First-principles data

| Compound | Symmetry | Theory | Result |
|---|---|---|---|
| As1 In3 P2 | C222, orthorhombic | DFT (PBE) | formation energy -0.2 eV/atom |
| GaAl3As3P | R3m | r2SCAN meta-GGA | elastic Debye temperature 414.4 K |